compound; space group; system; method; result
MgCdSTe; P3m1; neutral point defect Cd_Te (site 1 of 3), 36-atom cell; HSE; "theoretical widest gap near the Fermi level 0.709 eV; theoretical gap between filled and empty levels 0.553 eV"
PbSnSe2; R3m; two-dimensional crystal, 1 layer; LAK; theoretical smallest direct gap 1.230 eV
Co3Si; Cmcm; (001) face, 10.9 Å film; BLYP; work function 4.34 eV
FeCo4Ga5; P4/mmm; -; PET-OMat-S (machine-learned potential); lowest optical phonon at the zone centre (negative if imaginary) 75.44 cm⁻¹
LaY3HfZr3O14; R-3m; -; GGA-PBEsol; "hole mass (harmonic mean over directions) 0.807 m_e; energy of mixing from LaY3Hf4O14 and LaY3Zr4O14 in the R-3m structure -0.258 meV/atom"
Fr2TlRhF6; Fm-3m; -; r2SCAN+SOC; formation energy -2.37 eV per atom
Mg2Cd4S3Se3; P3m1; neutral Cd vacancy (next to 4 Se), 48-atom cell; optB86b-vdW; "theoretical widest gap near the Fermi level 1.052 eV; theoretical gap between filled and empty levels 0.000 eV"
NbIr; P4/mmm; point defect Li_Ir, 1 in 16; r²SCAN; "lattice constant a 2.868 Å; lattice constant c 3.858 Å; mean distance from the doped site to its 12 nearest neighbours 2.859 Å; change in volume per atom 0.210 %"